Computed values

Crystal; Symmetry; Method; Formation energy per atom [eV per atom]
Cd6SeTe5; No. 115; GGA-PBEsol; -0.40